First-principles data

monoclinic Li₂Cr₂O₇·2H₂O [Cc] by r2SCAN with spin–orbit coupling => valence-band spin splitting 3 meV, conduction-band spin splitting Δc 0.00 meV
cubic Sc₃Ag₃Sb₄ [I4̄3d] by r2SCAN with spin–orbit coupling => valence-band spin splitting 70 meV, conduction-band spin splitting Δc 0.00 meV